Within r2SCAN+rVV10, YPSe2S2 (No. 2) is found to have a formation energy of -1.11 eV atom⁻¹.

Within r2SCAN meta-GGA, W7Mo4Cr (No. 1) is found to have a formation energy of 0.05 eV atom⁻¹.

Sc2Pt4Ga3 (C2/m) was studied in r2SCAN meta-GGA, where its formation energy equals -0.98 eV atom⁻¹.

VAuGa (P21/m) was studied in r2SCAN meta-GGA, where its formation energy equals -0.25 eV atom⁻¹.

LaMn2GeSi (No. 107) was studied in r2SCAN meta-GGA, where its formation energy equals -0.64 eV atom⁻¹.

Within r2SCAN+rVV10, In5P3Te3 (Pmm2) is found to have a formation energy of -0.37 eV atom⁻¹.

Within r2SCAN meta-GGA, ScPd7Si2 (No. 139) is found to have a formation energy of -0.77 eV atom⁻¹.

Within r2SCAN meta-GGA, SrNi6Al12 (No. 166) is found to have a formation energy of -0.46 eV atom⁻¹.

Within r2SCAN meta-GGA, ordered V3Sn0.5Ge0.5 (No. 38) is found to have a formation energy of -0.19 eV atom⁻¹.

Within r2SCAN+rVV10, ordered WTe0.5Se1.5 (No. 6) is found to have a formation energy of -0.43 eV atom⁻¹.

Fr2AcAgCl6 (No. 225) was studied in r2SCAN+rVV10, where its formation energy equals -2.20 eV atom⁻¹.

Within r2SCAN+rVV10, Pt2SnBi2 (No. 11) is found to have a formation energy of -0.34 eV atom⁻¹.

Within r2SCAN+U, Ca2CrNbO6 (No. 225) is found to have a formation energy of -3.05 eV atom⁻¹.

Within r2SCAN+rVV10, Rb2CuMnS4 (No. 70) is found to have a formation energy of -0.94 eV atom⁻¹.

Within r2SCAN meta-GGA, Na2InO2F (Pmmn) is found to have a formation energy of -2.21 eV atom⁻¹.

Within r2SCAN meta-GGA, Rb2CoNp3O12 (No. 166) is found to have a formation energy of -2.54 eV atom⁻¹.

Within r2SCAN meta-GGA, Mg3Au2Al7 (R-3m) is found to have a formation energy of -0.14 eV atom⁻¹.

Within r2SCAN meta-GGA, MgCu4Au (No. 216) is found to have a formation energy of -0.14 eV atom⁻¹.

Within r2SCAN meta-GGA, YCuZnGe2 (No. 119) is found to have a formation energy of -0.45 eV atom⁻¹.

Within r2SCAN meta-GGA, Zr5Bi3N (P63/mcm) is found to have a formation energy of -0.73 eV atom⁻¹.

Within r2SCAN meta-GGA, Ga2CrPuO8 (No. 65) is found to have a formation energy of -2.21 eV atom⁻¹.

Within r2SCAN meta-GGA, LaCoGa6 (No. 123) is found to have a formation energy of -0.43 eV atom⁻¹.

Within r2SCAN meta-GGA, LaMgIr (No. 62) is found to have a formation energy of -0.66 eV atom⁻¹.

Ca3Pd2Bi3 (Cmcm) was studied in r2SCAN+rVV10, where its formation energy equals -0.83 eV atom⁻¹.

Pu2OCl3 (No. 12) was studied in r2SCAN meta-GGA, where its formation energy equals -2.71 eV atom⁻¹.

NiRh2 (No. 47) was studied in r2SCAN meta-GGA, where its formation energy equals 0.04 eV atom⁻¹.

Within r2SCAN meta-GGA, Co5AuS8 (No. 216) is found to have a formation energy of -0.46 eV atom⁻¹.

Within r2SCAN meta-GGA, Zr5Ru6Zn (No. 71) is found to have a formation energy of -0.63 eV atom⁻¹.

C18H14F4I2N4 (C2/m) was studied in r2SCAN+rVV10, where its formation energy equals -0.19 eV atom⁻¹.

Sc4Rh2PdZn (No. 166) was studied in r2SCAN meta-GGA, where its formation energy equals -0.84 eV atom⁻¹.

Within r2SCAN meta-GGA, Y2AuSn (No. 38) is found to have a formation energy of -0.91 eV atom⁻¹.

Within r2SCAN meta-GGA, HfNbRh6 (P-6m2) is found to have a formation energy of -0.65 eV atom⁻¹.